Crystal	Symmetry	Case	Functional	Remark	Result
NbMoMn3P5	Pmma	-	r2SCAN+rVV10	-	volume 13.8 Å³/atom
SrCaRu4As4	Cmmm	-	r2SCAN	-	shear modulus 47.6 GPa; Young's modulus 119 GPa
La2Cu2O5	P42/m	-	r2SCAN+U	-	net moment 0.00 μB/atom
Zr3O7	P21/c	-	r2SCAN+rVV10	-	net moment 0.00 μB/atom
Hf4S5	Cm	-	r2SCAN+rVV10	-	net moment 0.00 μB/atom
Zn2O	P63mc	-	r2SCAN	-	energy of formation -0.86 eV/atom
NiPd5	C2/m	-	r2SCAN	-	bulk modulus 180 GPa
CuNbO4	P2/c	-	r2SCAN	-	density 5.80 g/cm³; energy above competing phases 73 meV/atom; cohesive energy 5.49 eV/atom
Cu6InO8	Fm-3m	-	r2SCAN+U	-	density 5.37 g/cm³; energy above competing phases 45 meV/atom
MnSb2Se5	P-1	-	r2SCAN+rVV10	-	energy of formation -0.41 eV/atom
K3TiMn2Sb3Te	Cm	-	HSE06	-	theoretical band gap 1.26 eV
Au3GaO4	P-1	-	r2SCAN	-	shear modulus 41 GPa; Young's modulus 112 GPa
BaMnSc2S5	P21/m	-	r2SCAN+U+rVV10	-	net moment 0.00 μB/atom
Li2V3O5	P-1	-	r2SCAN+U	-	largest atomic moment 1.80 μB; magnetisation 0.00 T; lead of parallel spins over the best other order -142 meV per magnetic atom
ZnWSiN4	Pc	-	r2SCAN	-	net moment 0.00 μB/atom
CdZn2TeSe2	Cc	(31-1) surface	r2SCAN+rVV10	-	surface energy 0.42 J/m2
Ti7Si3	Im-3m	-	r2SCAN	-	density 4.16 g/cm³; energy above competing phases 242 meV/atom; cohesive energy 5.08 eV/atom; states at Fermi level 0.69 per eV per atom
Ba2MgSe4	C222	-	r2SCAN+rVV10	-	net moment 0.00 μB/atom
Ba4Mn2Ti2O11	P42/mmc	-	r2SCAN	-	volume 13.3 Å³/atom
ZrRuF8	Cccm	-	r2SCAN+rVV10	-	energy of formation -2.98 eV/atom
Be2Sc3O2N3	Cmc21	-	HSE06	-	theoretical least direct gap 1.47 eV
FeMoO4	I41md	-	HSE06	-	net moment 0.00 μB/atom
Ti5O8	R3	-	r2SCAN+U	-	theoretical least direct gap 0.77 eV
InGaS3	Cc	reaction: uptake_O2	the RPA on a reaction (on r2SCAN's orbitals, with some energies from r2SCAN)	with the correction of another form of a product	energy given off on taking up O2 by the RPA 4.57 eV per molecule
Cr2Te2S	Pbcn	-	r2SCAN+rVV10	-	energy of formation -0.60 eV/atom
BaSbTe3 (011)	P21/c	-	r2SCAN	-	surface energy 0.25 J/m2
Sn2Sb2Te5	P-3m1	-	r2SCAN+rVV10	-	density 6.39 g/cm³; energy above competing phases 2 meV/atom; cohesive energy 2.98 eV/atom
Ti6Cr6Ge3SiSb2	P-6	double counting: fixed, bands: pbesol, kelvin: 600	PBEsol+DMFT at 600 K with a fixed double counting, paramagnetic	-	paramagnet's gap by DMFT 0.0 eV; mass enhancement by DMFT 2.93; electronic heat capacity coefficient γ by DMFT, per formula unit 207.0 mJ/(mol K²); lasting local moment by DMFT 1.81 μB; instantaneous local moment by DMFT 2.7 μB
Pt9Si	P4/m	-	r2SCAN	-	energy of formation -0.14 eV/atom
Ba2ZnAs2	Ibam	-	r2SCAN	-	net moment 0.00 μB/atom
CrTh2N4	I4/mmm	-	r2SCAN	-	volume 13.0 Å³/atom
Fe3Co3Rh2	Amm2	-	r2SCAN	-	largest atomic moment 3.19 μB; magnetisation 1.97 T; size of the spin polarisation at Fermi level 53 %; lead of parallel spins over the best other order 188 meV per magnetic atom